Calculations on the band of the antisymmetric Si-H stretch of SiH3 bonded to Si (one mode per cell) at the reacting site before the step SiH3* → SiH* + H2(g) (at two bonded surface atoms (Si-SiH3 and Si-H)) on otherwise H-terminated Si(110) (cell area 1.3 nm²) with r²SCAN+rVV10 yield a harmonic wavenumber of 2199 1/cm, a 0→1 transition wavenumber (Morse oscillator estimate) of 2122 1/cm and a harmonic band position after H → D exchange of 1589 1/cm.

With r²SCAN+rVV10, we obtain for the band of the rock of CH3 bonded to N (mixed with the rock of CH3 bonded to C; the higher in wavenumber of 2 such; 2 modes per cell) at the reacting site after the step O-H* + O-Hf(NEtMe)3* → (O)2Hf(NEtMe)2* + HNEtMe (earlier: Hf(NEtMe)4 binds at O-H and loses NEtMe as HNEtMe) on amorphous SiO2 with 4.1 OH per nm² (1.5 nm² cell) (remark: such values missed their lab check in r2SCAN+rVV10; one small patch, and a learned potential made the glass; the product may have lower forms) an intensity-weighted centroid of the harmonic frequencies of 1245 1/cm.